[r2SCAN] BiLa2Sb2 [Immm]: cell volume per atom = 32 Å³ per atom